DFT results

4H polytype of SiC (P6₃mc) in which selenium occupies 1.56% of the carbon sites (7.6×10²⁰ dopants per cm³), periodic array of neutral dopants, hexagonal site beside 4 Si, at the undoped r2SCAN lattice, site symmetry m, no SOC by HSE06 on r2SCAN geometries (remark: not checked against measurements; another form is close in energy, and other methods may prefer it) → doping shift of the fourth-lowest component of the split conduction band edge 0.135 eV, spectral weight of the 4th-lowest sublevel of the split conduction band minimum 7 %